First-principles data

2×1 reconstruction of the clean Si(001) surface, reaction PH2C(CH3)3(g) → PH2* + C(CH3)3* (dissociative adsorption; the two halves go to the two atoms of one dimer) at whichever two nearby dimer atoms give the lowest path (bare Si and bare Si), surface supercell of 2.36 nm²
functional: r2SCAN+rVV10
remark: not checked against measurements
precursor-state adsorption energy before reaction (negative = bound): -1.82 eV
reaction energy ΔE, separated reactants → product: -2.82 eV

low-cristobalite SiO2(101) carrying 4.9 single silanol (≡Si–OH) sites per nm², etch step (*O)3SnF + H2O(g) → (*O)2SnF(OH)···*OH (H2O adding across the Sn-O back bond; Sn in place of the reacting Si atom), in-plane cell area of 1.63 nm²
functional: RPBE//r2SCAN+rVV10
remark: not checked against measurements
adsorption energy of the pre-reaction complex (negative if exothermic): -0.33 eV
ΔE (separated reactants → product): -0.14 eV
relative energy of the product at the best site found (separated reactants as zero): -0.23 eV